Computed values

Calculations on a neutral missing fluorine atom in FrSrF3 in Pm-3m (supercell size: 35 atoms, reference: pure elements) with PBEsol yield a defect formation energy of 6.1 eV.
Calculations on neutral antisite gallium on the phosphorus sublattice (site 3 of 3) in Ga2Al2NP3 in P1 (supercell size: 32 atoms, reference: pure elements) with vdW-DF-C09 (remark: doubtful: it includes the strain energy of another functional's geometry) yield a defect formation energy of 2.7 eV.
Calculations on a neutral N interstitial in Ba3RuN3 in P63/m (28-atom cell, from the pure elements) with SOGGA (remark: doubtful: it includes the strain energy of another functional's geometry) yield a defect formation energy of -0.2 eV.
Calculations on a neutral missing hafnium atom (next to 3 C and 1 N) in Hf2CN in R3m (supercell size: 28 atoms, reference: pure elements) with PBEsol yield a defect formation energy of 5.8 eV.
Calculations on a neutral missing tantalum atom in TaNbRu4Co2 in P4/mmm (supercell size: 32 atoms, reference: pure elements) with HSE06 (remark: doubtful: it includes the strain energy of another functional's geometry) yield a defect formation energy of 5.8 eV.
Calculations on neutral antisite indium on the rhodium sublattice in RhIn2 in I4/mcm (supercell of 24 atoms, under rhodium-rich conditions) with r2SCAN+SOC (remark: doubtful: it includes the strain energy of another functional's geometry) yield a defect formation energy of 2.8 eV.
Calculations on a neutral missing zinc atom (next to 3 S and 1 Te) in ordered ZnS0.5Te0.5 in R3m (supercell size: 32 atoms, reference: pure elements) with PBEsol (remark: doubtful) yield a defect formation energy of 2.2 eV.
With MACE-MPA-0 (machine-learned potential), we obtain for a neutral Co vacancy in CoNi2Cu in P4/mmm (32-atom cell, from the pure elements) a defect formation energy of 1.7 eV.
Calculations on neutral antisite platinum on the aluminum sublattice (site 3 of 3) in Pt2Ni3Al5 in P4/mmm (supercell size: 40 atoms, reference: pure elements) with r²SCAN yield a defect formation energy of 0.6 eV.
Calculations on neutral antisite aluminum on the gallium sublattice (site 2 of 2) in ordered Ga0.75Al0.25As in Pmm2 (supercell size: 32 atoms, reference: pure elements) with rVV10 (remark: doubtful: it includes the strain energy of another functional's geometry) yield a defect formation energy of -0.4 eV.
With TM, we obtain for a neutral missing niobium atom (14-fold site) in TaNb2W2Mo in Amm2 (supercell size: 24 atoms, reference: pure elements) (remark: doubtful: it includes the strain energy of another functional's geometry) a defect formation energy of 3.9 eV.
Calculations on neutral antisite zinc on the chromium sublattice in ZnB2CrO6 in R-3 (supercell size: 40 atoms, reference: pure elements) with r²SCAN yield a defect formation energy of 4.4 eV.